optPBE-vdW run on Au1 In1 Pd2 Sn2 [P-3m1, trigonal], (11-20) surface, 9.1 Å thick film finished: workfunction = 4.69 eV
DFT (LDA) run on Al3 As1 P2 [P-4m2, tetragonal], neutral V_{Al} defect (site 4 of 4), 48-atom host supercell finished: computed widest band gap in the vicinity of the Fermi level = 0.488 eV, computed ε(lowest unoccupied) − ε(highest occupied) = 0.000 eV
DFT (PBEsol) run on Ag2 La1 Zn1 [R-3m, rhombohedral], (10-10) surface, 7.9 Å thick film (remark: doubtful: the cells may differ in a second way, such as a distortion that only some of them made, so their differences needn't come from the stated change) finished: workfunction = 3.41 eV
PBEsol+DMFT run on Co5 Cu2 Ru1 [Immm, orthorhombic] finished: largest long-lived d-shell local moment in the paramagnetic state = 0.978 μ_B, max. instantaneous d moment = 1.673 μ_B, quasiparticle mass enhancement = 2.545
rVV10 run on Hf1 Pt2 S8 Sn1 [P1, triclinic], neutral Cu_{i} defect, 24-atom supercell, referenced to the pure elements finished: ΔEf = 0.49 eV
HSE12 run on TlAsS2 [P-1], sheet, 2 layers finished: computed band-gap energy = 2.19 eV; vs measured: bulk TlAsS2 (lorandite, P21/c): band gap = 1.8 eV
DFT (PBEsol) run on Ga2Al2S2TeSe3 [P1] finished: effective mass of electrons = 0.23 m₀
rMS-RPBEl run on As1 In3 S3 [Cm, monoclinic], (010) surface, 6.1 Å thick film finished: computed minimum direct band gap = 1.467 eV
HISS run on Ta5NbC3 [P3m1], Mo substituting for Ta (site 4 of 5), 1 in 20 finished: DOS within ~0.4 eV of EF = 0.224 states/eV per atom
vdW-DF-cx run on Hf2 S10 V1 Zr2 [C2/m, monoclinic], Ti_{Zr} defect, 1/4 substitution finished: total spin magnetic moment of the cell = 2 μ_B, max. atomic spin moment ms = 1.063 μ_B
DFT (r2SCAN) run on Ge1 Si7 Ti3 W1 [P2, monoclinic], neutral Ge_{Si} defect (site 7 of 7), 36-atom host supercell finished: mean outward NN displacement Δr around the defect = 0.025 Å, maximum host-atom displacement = 0.043 Å
BEEF-vdW run on O1 Pb3 Zr5 [P63/mcm, hexagonal], Cl_{O} defect, 1/4 substitution (remark: doubtful: it includes the strain energy of another functional's geometry) finished: substitution energy = 2.89 eV
DFT (r2SCAN) run on Au1 In1 Mg2 [P4/mmm, tetragonal], neutral V_{Au} defect, 32-atom host supercell finished: mean outward NN displacement Δr around the defect = -0.025 Å, maximum host-atom displacement = 0.089 Å
DFT (r2SCAN) run on C2 Fe1 P2 Ru3 Sc2 [Cm, monoclinic] finished: ⟨dNN⟩ for Fe = 1.745 Å, ⟨dNN⟩ for Ru = 1.848 Å
SG4 run on La2 Pd9 Zr1 [P4/mmm, tetragonal], neutral La_{i} defect, 24-atom supercell, referenced to the pure elements finished: ΔEf = 5.32 eV
r2SCAN+SOC run on Ba1 In1 Pt4 [F-43m, cubic], neutral V_{Ba} defect, 24-atom host supercell finished: DOS within ~0.4 eV of EF = 0.619 states/eV per atom
DFT (PBEsol) run on Ir4 Sn6 Zr1, (001)-cut slab, approximately 10 Å thick, indexed in the ordered unit cell, with Pb on the outermost Sn sites finished: DOS within ~0.2 eV of EF = 0.498 states/eV per atom
DFT (PBEsol) run on Al3 Ga2 P3 Sb2 [Imm2, orthorhombic] finished: bulk elastic modulus = 69 GPa
DFT (PBEsol) run on BaAu2SiSe4 [I222], (001) surface, 12.4 Å film finished: VBM depth below vacuum = 4.93 eV
DFT (r2SCAN) run on Ge1 Pd1 Pt1 [I-4m2, tetragonal] finished: DOS within ~0.4 eV of EF = 0.294 states/eV per atom
MACE-MPA-0 (machine-learned potential) run on WN2 [P6422], (11-20) surface, 12.6 Å film finished: surface energy = 2.12 J/m²
DFT (PBEsol) run on B4 La2 Mn3 Ti1 [C222, orthorhombic] finished: average volume per atom = 14.0 A^3/atom
DFT (PBEsol) run on KAuCdS2 [P2/c], (010) surface, 10.7 Å film finished: VBM depth below vacuum = 5.02 eV
MS2 run on O8 Sn3 Zr1 [I-42m, tetragonal] finished: computed band-gap energy = 2.34 eV